Calculated properties

Calculations on gaseous IrClBr (name: bromochloroiridium) with G0W0@ωB97X-D3(BJ)//ωB97X-D3(BJ) (remark: not checked against measurements) yield an electron binding energy of occupied level 13, numbered downward from the highest with degenerate levels taken together of 14.9 eV, an electron binding energy of occupied level 14, numbered downward from the highest with degenerate levels taken together of 15.4 eV, an electron binding energy of occupied level 15, numbered downward from the highest with degenerate levels taken together of 24.5 eV and an electron binding energy of occupied level 16, numbered downward from the highest with degenerate levels taken together of 25.3 eV.
Calculations on a Si atom (in Cl2Si; bonded to 2 Cl, and to 3 Rh of the surface) of reacted SiHCl3 (split into Cl2Si (on Rh), H (on Rh) and Cl (on Rh)) on bare Rh(111) slab (at a coverage of 1.01/nm²) with r²SCAN ΔSCF on r²SCAN+rVV10 geometries (remark: its lab check passed, but had no case like this; other products may be lower) yield an E$_{B}$(Si 2p3/2) (E$_{F}$ = 0, calibrated to one experimental line) of 100.35 eV.
With r²SCAN on HSE06 geometries, we obtain for a pair made of a substitutional Te dopant and a substitutional Al dopant in Si (silicon) (charge 0, spin 1/2, about C3v symmetry, nucleus: Si with 4 Si at 2.35 to 2.36 Å, 5.77 Å from the atom with the most spin, mean of 3 alike) (remark: the cell is far too small for this state; the isotropic part lacks core polarization) an isotropic part of the ²⁹Si hyperfine tensor of -21.2 MHz and a ²⁹Si dipolar hyperfine coupling T (A∥ = a$_{iso}$ + 2T) of -0.22 MHz.
Calculations on a 4-atom In cluster on β-Si3N4(10-10) with 4.5 NH2 and 4.5 NH per nm² (lowest heaped or upright form) with r²SCAN+rVV10 (remark: may include a change of the surface itself) yield a smallest In-In separation within the cluster of 2.79 Å, a shortest distance to a surface N atom of 2.26 Å, a cluster charge by Bader (QTAIM) partitioning of 0.03 e, a μ$_{spin}$(cluster), Hirshfeld of 0.0 Bohr magnetons and a cluster adhesion energy referenced to the unrelaxed gas-phase cluster in its supported shape (positive means bound) of 1.55 eV.